Simulation summary

low-density amorphous structure of InGaZnO$_{4}$ at 4.75 grams per cubic centimetre, Ga atom (neighbours O at 1.84, 1.85 and 1.86 Å; H at 1.54 Å; nearest metal Zn at 2.75 Å; 1.54 Å from the defect) at an O vacancy holding one H (charge -1; as H on metal; the missing O was bonded to 1 In, 1 Ga and 1 Zn; nearest metals In at 1.7 Å, Zn at 1.8 Å, Ga at 2.3 Å, In at 3.7 Å and In at 4.2 Å); LAK ΔSCF on r2SCAN geometries (remark: not checked against measurements; a learned potential made the glass; metals trap two of the electrons, and in HSE06 such forms are almost never as stable as charge +1; without the cell's charged background, about 0.2 eV higher per unit of positive charge); Ga 2p XPS binding energy shift vs. the mean over Ga atoms in the defect-free film: -0.58 eV
β-Ga$_{2}$O$_{3}$, Ge-O pair ($\mathrm{Ge_{Ga}}$–$\mathrm{O_{i}}$), charge -1, on the Ga site with 4 O at 1.84 to 1.87 Å, atom: Ga with 5 O at 1.87 to 1.95 Å, 1.9 Å from the defect; PBEsol ΔSCF on r2SCAN geometries (remark: such values missed their lab check, which had only other elements); Ga 2p binding energy shift with respect to the corresponding site in the pristine bulk: -0.76 eV; Ga 2p core-level binding energy shift relative to the average over Ga sites in the perfect crystal: -0.69 eV